## FeCo3 in Fm-3m
DFT-r2SCAN results
modulus of rigidity: 104 GPa
Young's modulus: 267 GPa

## NaLa(CO3)2 in Pmc21, (010) surface
DFT-r2SCAN results
specific surface energy: 0.8 J/m^2

## rhombohedral Sc7Al8TiF48 in R-3, #148
DFT-r2SCAN results
calculated bandgap: 1.0 eV

## BaMg8Zn4 in I4/mmm, (101) surface
DFT-r2SCAN results
E_ad (intact CH4, r2SCAN): -0.16 eV

## Mo2SeS3 in P63/mmc
r²SCAN+rVV10 results
magnetic moment: 0.0 μ_B/atom

## monoclinic Ca8BiTa11O38 in P2, #3, (10-2) face
DFT-r2SCAN results
specific surface energy: 1.0 J/m^2

## Zintl phase sodium thallide, (100) face
DFT-r2SCAN results
specific surface energy: 0.4 J/m^2

## tetragonal La2MgPd2 in P4/mbm, #127, (310) face
DFT-r2SCAN results
specific surface energy: 1.0 J/m^2

## hexagonal GdNi5 in P6/mmm, #191, (30-31) face
DFT-r2SCAN results
specific surface energy: 2.1 J/m^2

## triclinic Na3InO3 in P-1, #2
DFT-r2SCAN results
bulk modulus K: 48 GPa

## brucite magnesium hydroxide, scheme: MBD-FI, parts: layers
HSE06 without dispersion (on r²SCAN+rVV10's structures) results
HSE06 interlayer binding energy without van der Waals correction: 9.1 meV/Å^2

## monoclinic Ca3Al2P4 in C2/c, #15
DFT-HSE06 results
calculated minimum vertical gap between the valence and conduction bands: 1.92 eV
mass density: 2.47 g/cm3
energy relative to the most stable decomposition products: -33 meV per atom
expt.: density = 2.474 g/cm³ (monoclinic, 200 K, calculated from X-ray cell)

## monoclinic AsS2 in P21, #4
evGW0 results
calculated bandgap: 2.5 eV

## triclinic Be8MnAl7Si8N24 in P1, #1
DFT-r2SCAN results
remark: the magnetic order is undecided
site magnetic moment (max.): 3.22 μB
μ_0M: 0.11 T
energy advantage of parallel spin alignment over the best alternative arrangement: 0.0 meV per magnetic atom

## tetragonal zinc arsenide in P42/nmc, #137
r²SCAN+rVV10 results
mass density: 5.75 g/cm3
energy relative to the most stable decomposition products: -44 meV per atom
E_coh: 2.43 eV/atom
expt.: density = 5.578 g/cm³ (D5_9, tetragonal)

## EuGe2-type strontium digermanide, (01-11) face
DFT-r2SCAN results
remark: on (01−11), next to Ge and Sr
r2SCAN E_act for H2_ads dissociation: 0.92 eV
activation barrier E_a for dissociative adsorption of H2(g) calculated with the r2SCAN functional: 0.817 eV
final-state energy for H2 dissociation onto adjacent sites (r2SCAN): -0.15 eV
energy of the H2 dissociation transition state with the r2SCAN functional: 0.82 eV